Task: estimate the DFT-r2SCAN result for Ti2Y2O5S2 [I4/mmm].
Answer: formation energy per atom -3.21 eV atom⁻¹